{"formula": "CuPt-ordered In0.5Ga0.5Sb", "xc": "PW91", "remark": "doubtful: it includes the strain energy of another functional's geometry", "enthalpy of formation [eV/atom]": -0.13}
{"formula": "ZnSiP2", "sg": "P3m1", "case": "(11-20) surface, 7.6 Å film", "xc": "DFT-PBE", "electron affinity (EA) [eV]": 4.63}
{"formula": "InGa2AlO6", "sg": "R3", "case": "neutral In vacancy, 40-atom cell", "xc": "PBE+D3(BJ)", "total magnetic moment per cell [μB]": 2.999, "largest atomic spin magnetic moment [μB]": 0.410}
{"formula": "Sr4In2PN", "sg": "Amm2", "xc": "PET-OMat-S (machine-learned potential)", "lowest zone-center optical phonon frequency (negative if imaginary) [1/cm]": 32.71}